Computed values

formula & system & method & remark & result \\
\hline
electron-impact dissociative attachment of Rh(O)H gas forming RhO and H⁻ & - & B2GP-PLYP-D3(BJ)//ωB97X-D3(BJ) & not checked against measurements & thermochemical reaction threshold ΔE(0 K) 1.97 eV \\
a-In–Ga–Zn–O with cation ratio In:Ga:Zn = 2:1:2 & Ga atom (neighbours O at 1.85, 1.86 and 1.87 Å; H at 1.67 Å; nearest metal Zn at 3.08 Å; 1.67 Å from the defect) at an O vacancy holding one H (charge -1; as H on metal; the missing O was bonded to 2 Ga and 1 Zn; nearest metals Zn at 1.7 Å, Ga at 1.8 Å, Ga at 2.6 Å, Zn at 2.9 Å and In at 3.2 Å) & LAK on r2SCAN geometries & such values missed their lab check; a learned potential made the glass; it may ionize in a larger cell; metals trap two of the electrons, and in HSE06 such forms are almost never as stable as charge +1; includes a lasting rearrangement of the glass & C_Q(⁷¹Ga) 26.0 MHz; asymmetry ηQ of the quadrupole coupling tensor 0.57 \\